First-principles data

At the r²SCAN ΔSCF on HSE06 geometries level, a Si atom (bonded to 4 C at 1.84 to 1.92 Å; bonded to the added C; 5.7 Å into the 4H-SiC from the interface at the Si face (0001) of 4H-SiC) at interstitial C (charge +2; 6.8 Å into the 4H-SiC from the interface at the Si face (0001) of 4H-SiC) in a stack of SiO2 on the {0001} faces of 4H-SiC (remark: atoms' shifts narrowly missed their lab check; one small model of the interface; the frozen core made Si's shifts 12% too large in test molecules) shows a Si 2p binding energy shift with respect to the same atom without the defect of 1.30 eV.

At the HSE level, the Ge dangling bond backed by Si_2Ge, with added F, in the interface region of SiO2 on a strain-relaxed Si0.5Ge0.5(001) substrate (distance from interface 1 into the Si0.5Ge0.5: 0.9 Å) (remark: one site in one model; the passivant doesn't stay bonded at the defect; the defect moves or rebonds away from this site) shows an integrated spin density in charge state -1 of 1 μB, a nearest-neighbor distance of the F atom, to Si, charge state -1 of 1.668 Å, an IAO-based partial atomic charge on F at total charge -1 of -0.58 e and a Hirshfeld spin moment of the Ge atom carrying the most spin, charge state -1 of 0.56 μB.

At the r²SCAN on HSE06 geometries level, a substitutional Zn impurity at the La site (Zn_La) in A-type lanthanum oxide (charge -2, spin 1/2, about Cs symmetry, nucleus: O with 4 La at 2.35 to 2.41 Å, 3.75 Å from the atom with the most spin) (remark: this charge is never the stable one) shows a ¹⁷O nuclear quadrupole coupling e²Qq/h of -0.21 MHz and a ∫(ρ↑ − ρ↓) dV over the atom's Voronoi cell of 0.048 electrons.

At the rev-vdW-DF2 level, CH3CH2CH2C on the (101) face of Al/Cu-terminated θ-CuAl2 shows a smallest bond length between C of the adsorbate and Al of the surface of 1.96 Å, a smallest bond length between C of the adsorbate and Cu of the surface of 1.96 Å and a longest C-C bond length in the adsorbate of 1.54 Å.

According to r²SCAN+rVV10, Sn adatom on a free-standing 1T-HfSe2 monolayer with a nearest-neighbour Se divacancy across the layer, one vacancy in the top and one in the bottom face (at its final position after adsorption) has a Bader partial charge of tin of -0.48 e and a shortest Sn–Hf interatomic distance of 3.00 Å.

At the DD-r²SCAN + one-dimensional multiphonon theory with HSE06 coupling level, a substitutional Ni impurity at the Mg site (Ni_Mg) in magnesium oxide (MgO) (total magnetic moment 0 μB for q = +2 and 1 μB for q = +1) (remark: a lower electronic state was found; other routes probably dominate; depends on where the coupling is taken; such values missed their lab check badly, and real capture can be far faster) shows a σp(T = 300 K) for direct multiphonon capture of a hole at a defect of charge +1 of 1.9e-22 cm².

At the HSE06 ΔSCF on r²SCAN geometries level, a Ga atom (with a share of the trapped electrons; neighbours O at 1.85, 1.89 and 1.96 Å; nearest metal In at 2.63 Å; 1.43 Å from the defect) at an O vacancy (charge 0; the missing O was bonded to 1 In and 2 Ga; nearest metals Ga at 1.4 Å, In at 1.9 Å, Ga at 2.2 Å, In at 3.6 Å and Ga at 3.7 Å) in amorphous ternary oxide containing indium and gallium in a mole ratio of 1 to 1 (remark: not checked against measurements; a learned potential made the glass) shows a core-electron binding energy shift ΔCEBE of Ga 2p from the Ga mean in the defect-free film of -0.35 eV.

According to DD-r²SCAN + one-dimensional multiphonon theory with HSE06 coupling, a substitutional N impurity at the O site (N_O) in α-alumina (total magnetic moment 1 μB for q = +2 and 0 μB for q = +1) (remark: the spin is unsure; from an extrapolated curve; such values missed their lab check badly, and real capture can be far faster) has a σp(T = 300 K) for direct multiphonon capture of a hole at a defect of charge +1 of 2.6e-18 cm².